First-principles data

| compound | symmetry | system | functional | remark | result |
|---|---|---|---|---|---|
| LaYPdCu | F$\bar{4}$3m | Li-on-Cu substitution (Li$_\text{Cu}$), site fraction 1/8 | hybrid DFT (HSE06) | - | N(E) within ~0.4 eV of E$_{F}$ 0.587 states/eV per atom |
| UCuGa(10$\bar{1}$0) surface | P6$_{3}$/mmc | film thickness 4.0 Å | hybrid DFT (HSE06) | - | net magnetization 1.17 μB/atom |
| IrNi2Ge | P4/mmm | neutral Ge vacancy, 32-atom cell | DFT-PBEsol | - | N(E) within ~0.4 eV of E$_{F}$ 1.041 states/eV per atom; degree of spin polarisation around E$_{F}$ -6.43 %; net spin magnetisation per cell 2.641 Bohr magnetons; highest spin magnetic moment among all atomic sites 0.191 Bohr magnetons |
| HfCo4Zn8 | C2/m | neutral Zn vacancy (14-fold site), 26-atom cell | DFT-PBEsol | - | N(E) within ~0.4 eV of E$_{F}$ 0.727 states/eV per atom; degree of spin polarisation around E$_{F}$ -30.45 %; net spin magnetisation per cell 6.59 Bohr magnetons; highest spin magnetic moment among all atomic sites 0.983 Bohr magnetons |
| Al$_{6}$P$_{5}$Sb | C2 | Ge-on-Sb substitution (Ge$_\text{Sb}$), site fraction 1/4 | hybrid DFT (HSE06) | doubtful: it includes the strain energy of another functional's geometry | energy of substitution 1.62 eV |
| ZrTe$_{3}$ (zirconium tritelluride) | - | neutral Zr antisite on the Te site (Zr$_\text{Te}$) (next to 4 Zr) in a sheet, simulation box of 32 atoms | DFT (LDA) | - | computed gap between the highest occupied and lowest unoccupied levels 0.000 eV |
| Y2AuZn7 | C222 | Al substituting for Zn (site 2 of 5), 1 in 21 | hybrid DFT (HSE06) | - | energy of substitution -0.39 eV |
| Ta$_{3}$Al$_{2}$C | P4$_{1}$32 | Si-on-C substitution (Si$_\text{C}$), site fraction 1/4 | WC | doubtful: it includes the strain energy of another functional's geometry | energy of substitution 2.58 eV |